Sr2Pd3BiSb4 [P-4m2] by r²SCAN+rVV10 => Sr-4d N(EF) per eV per Sr atom 0.19, Pd-4d N(EF) per eV per Pd atom 0.35, Bi-6s N(EF) per eV per Bi atom 0.042, Bi-6p N(EF) per eV per Bi atom 0.13, Sb-5s N(EF) per eV per Sb atom 0.045, Sb-5p N(EF) per eV per Sb atom 0.49
TiS [P-6m2] by r2SCAN meta-GGA => Ti-3d N(EF) per eV per Ti atom 0.28, S-3p N(EF) per eV per S atom 0.004
CuAl2S4 [Fd-3m] by r2SCAN meta-GGA => Cu-3d N(EF) per eV per Cu atom 1.08, Al-3p N(EF) per eV per Al atom 0.030, S-3p N(EF) per eV per S atom 0.60
Mn2PuSe4 [Cmcm] by r2SCAN meta-GGA => Mn-3d N(EF) per eV per Mn atom 0.22, Pu-6d N(EF) per eV per Pu atom 0.15, Pu-5f N(EF) per eV per Pu atom 1.22, Se-4p N(EF) per eV per Se atom 0.35